Formula & Symmetry & Method & Spin-induced phonon frequency shift at the Gamma point [cm-1] & Wavenumber of the softest optical mode at Γ across the two spin configurations [cm-1] \\
\hline
WMoO2(OH)2 & P-1 & r2SCAN+U & 70 & 102 \\